- Sr2Zn3Al5 [#115]: PET-MAD-S 1.6 (machine-learned potential) Voigt–Reuss–Hill shear modulus 35.71 GPa, isotropic Young's modulus in the Voigt–Reuss–Hill (VRH) scheme 88.23 GPa, elastic modulus C11 99.51 GPa, elastic modulus C12 20.46 GPa, elastic modulus C13 43.07 GPa, elastic modulus C33 88.95 GPa